Computed values

amorphous SiO2 with 4.1 OH/nm², band of the bend of OH bonded to Si (mixed with the motion of the slab's own bonds; the 3rd highest in wavenumber of 3 such; one mode per cell) at the reacting site before the step O-H* + Si(nPr)(OMe)3 → O-Si(OMe)3* + C3H8, 1.5 nm² surface cell
functional: GGA-PBEsol
remark: not checked against measurements; one small patch, and a learned potential made the glass; less sure, as it couples to atoms that were held; rough, from few k-points
infrared intensity (per cell, summed over both in-plane directions): 360 km/mol